Calculated properties

amorphous SiO2 with 4.1 OH per nm², Mo(CO)6 adsorbed on a full inhibitor layer of acetic acid (bound by AcOH + OH* → C2H3O2* + H2O; 3.4 per nm²), 1.45 nm² cell / transition-state theory on HSE06-D3(BJ)//r2SCAN+rVV10 (remark: not checked against measurements; one patch of a glass that a learned potential made; the slab has a lower form; with estimated vibrations) / Arrhenius activation energy of molecular desorption (250 °C) 0.62 eV / log10 of the rate constant of molecular desorption in s⁻¹ (150 °C) 9.0 / log10 of the rate constant of molecular desorption in s⁻¹ (250 °C) 10.4 / log10 of the rate constant of molecular desorption in s⁻¹ (350 °C) 11.4